We ran ωB97M-V//PBE0-D3(BJ) on the gas-phase reaction MgF2 + H2O → MgF(OH) + HF (remark: not checked against measurements) and found that its reaction enthalpy at 298 K is 56.6 kJ/mol, its Gibbs free energy change of the reaction at 298 K and 1 bar is 53 kJ/mol, its Gibbs free energy change of the reaction at 500 K and 1 bar is 50 kJ/mol and its Gibbs free energy change of the reaction at 700 K and 1 bar is 47 kJ/mol.
When the gas-phase reaction Al(CH3CH(CH2)CH3)2(CH3) → Al(CH3CH(CH2)CH3)(CH3)2 + CH3CHCH2 is calculated with r²SCAN-D4//PBE0-D3(BJ) (remark: not checked against measurements), the reaction enthalpy at 298 K is 77.9 kJ/mol.
We ran ωB97M(2)//PBE0-D3(BJ) on the gas-phase reaction HfCl3 → HfCl2 + Cl (remark: not checked against measurements) and found that its reaction enthalpy at 298 K is 498.9 kJ/mol.
When the gas-phase reaction IrH(CO)4 → IrH(CO)3 + CO is calculated with RPBE//PBE0-D3(BJ) (remark: not checked against measurements), the reaction enthalpy at 298 K is 89.7 kJ/mol.
We ran RPBE//PBE0-D3(BJ) on the gas-phase reaction Al(CH3)3 → Al(CH2)(CH3) + CH4 (remark: not checked against measurements) and found that its reaction enthalpy at 298 K is 227.9 kJ/mol.
We ran PW6B95-D3(BJ)//ωB97X-D3(BJ) on the gas-phase reaction MoOF4 + cyclo[NHSiH2NHSiH2] → MoO(cyclo[NSiH2NHSiH2])F3 + HF (second reactant: a molecular model of a silazane ring of two Si; surface modeled: silicon nitride) (remark: not checked against measurements; a structure keeps a stray imaginary mode) and found that its enthalpy of reaction at 298 K is 12.5 kJ/mol.
When the gas-phase reaction Cu(P(CH3)3)Cp → Cu(P(CH3)3) + Cp is calculated with RPBE//PBE0-D3(BJ) (remark: not checked against measurements), the reaction enthalpy at 298 K is 292.0 kJ/mol.
When the gas-phase reaction cyclo[C(CH2CH3)CH2CH2CHCHCH] → cyclo[C(CH2)CH2CH2CHCHCH] + CH3 is calculated with r²SCAN-D4//PBE0-D3(BJ), the reaction enthalpy at 298 K is 242.9 kJ/mol.
We ran PBE0-D3(BJ) on the gas-phase reaction WBr3 → WBr2 + Br (remark: not checked against measurements; a ground state's spin is unsure) and found that its reaction enthalpy at 298 K is 363.6 kJ/mol and its ΔS_rxn (298 K, 1 bar) is 138 J/(mol K).
When the gas-phase reaction SiH3(NsBu2) + HF → SiH3F + HNsBu2 is calculated with CCSD(T)//PBE0-D3(BJ) (remark: not checked against measurements), the reaction enthalpy at 298 K is -85.0 kJ/mol.
We ran CCSD(T)//PBE0-D3(BJ) on the gas-phase reaction GeEt4 + HF → GeEt3F + C2H6 and found that its reaction enthalpy at 298 K is -88.1 kJ/mol.
We ran ωB97M-V//PBE0-D3(BJ) on the gas-phase reaction ZrCp2Cl2 + NH3 → ZrCp2Cl(NH2) + HCl (remark: not checked against measurements) and found that its reaction enthalpy at 298 K is 96.8 kJ/mol, its Gibbs free energy change of the reaction at 298 K and 1 bar is 96 kJ/mol, its Gibbs free energy change of the reaction at 500 K and 1 bar is 95 kJ/mol and its Gibbs free energy change of the reaction at 700 K and 1 bar is 93 kJ/mol.
We ran r²SCAN-D4//ωB97X-D3(BJ) on the gas-phase ligand exchange Pt(CH2CHCH2)2 + AlCl3 → Pt(CH2CHCH2)Cl + Al(CH2CHCH2)Cl2 (remark: not checked against measurements) and found that its enthalpy of reaction at 298 K is 111.2 kJ/mol.
We ran r²SCAN+rVV10//PBE0-D3(BJ) on the gas-phase reaction CH3CH(CH3)CH3 → CH3C(CH2)CH3 + H2 (remark: not checked against measurements) and found that its reaction enthalpy at 298 K is 121.5 kJ/mol.
We ran r²SCAN-D4//ωB97X-D3(BJ) on the gas-phase abstraction Ru(C2H5)Cp(CO)2 + H → Ru(C2H4)Cp(CO)2 + H2 (remark: the same calculation in ωB97M-V missed its lab check on transition metals' reaction enthalpies) and found that its enthalpy of reaction at 298 K is -69.3 kJ/mol.
We ran PBE0-D3(BJ)//ωB97X-D3(BJ) on the gas-phase oxidative addition Pt(acac)2 + H2 → PtH2(acac)2 (acac: acetylacetonate) (remark: the same calculation in ωB97M-V missed its lab check on transition metals' reaction enthalpies) and found that its enthalpy of reaction at 298 K is 3.2 kJ/mol.